Simulation summary

[DFT-PBEsol] Sr₃LaO₄ [C2/m]: N(E) within ~0.4 eV of E_F = 0.217 states/eV per atom, VRH shear modulus G = 60.14 GPa, VRH Young's modulus = 151.1 GPa, frequency of the highest optical mode at Γ in the computed cell = 375.9 cm-1, Voigt-Reuss-Hill Poisson ratio ν_VRH = 0.256, isotropic aggregate V_P = 5.625 km s⁻¹
[SG4] TaCu3Zn2 [P4/mmm]: N(E) within ~0.4 eV of E_F = 0.418 states/eV per atom